crystal, method, activation barrier relative to the adsorbed reactant [eV]
SiHOC(CH3)(CHC(CH3)(O))(a) → SiOC(CH3)(CHC(CH3)(O))(a) + H(a) on platinum(111), RPBE//rev-vdW-DF2, 0.46